DFT results

r²SCAN run on Co2CuAl3 (space group P4/mmm, tetragonal) finished: quadrupole coupling size (Cu) = 4.75 MHz, highest NQR line (Cu) = 2.38 MHz
r²SCAN run on ScMnRuSi2 (space group I-4m2, tetragonal) finished: quadrupole coupling size (Mn) = 27.2 MHz, highest NQR line (Mn) = 8.16 MHz, field gradient Vzz (Ru) = 3.96 ×10²¹ V/m², field gradient's asymmetry (Ru) = 0.00, quadrupole coupling size (Ru) = 44.0 MHz, highest NQR line (Ru) = 13.2 MHz
r²SCAN run on SrMnIrSi2 (space group I-4m2) finished: quadrupole coupling size (Mn) = 4.20 MHz, highest NQR line (Mn) = 1.26 MHz, field gradient Vzz (Si) = 2.67 ×10²¹ V/m², field gradient's asymmetry (Si) = 0.47
r²SCAN run on LiSrInF6 (space group P312, trigonal) finished: quadrupole coupling size (Sr) = 21.1 MHz, highest NQR line (Sr) = 3.51 MHz, field gradient Vzz (In) = 2.42 ×10²¹ V/m², field gradient's asymmetry (In) = 0.00, quadrupole coupling size (In) = 45.2 MHz, highest NQR line (In) = 7.53 MHz
r²SCAN run on Sr3PtAl3Ge2 (space group P-62m) finished: quadrupole coupling size (Al) = 6.81 MHz, highest NQR line (Al) = 1.96 MHz, field gradient Vzz (Ge) = -18.8 ×10²¹ V/m², field gradient's asymmetry (Ge) = 0.00, quadrupole coupling size (Ge) = 88.9 MHz, highest NQR line (Ge) = 14.8 MHz
r²SCAN run on BaMgRh (space group P4/nmm, tetragonal) finished: quadrupole coupling size (Mg) = 0.291 MHz, highest NQR line (Mg) = 0.087 MHz, field gradient Vzz (Rh) = -3.06 ×10²¹ V/m², field gradient's asymmetry (Rh) = 0.00
r²SCAN run on MgIn2Ga9 (space group P4/mmm, tetragonal) finished: quadrupole coupling size (In) = 64.0 MHz, highest NQR line (In) = 10.7 MHz
r²SCAN run on Zr2Fe3Ga4 (space group Fmmm, orthorhombic) finished: quadrupole coupling size (Ga) = 28.9 MHz, highest NQR line (Ga) = 15.4 MHz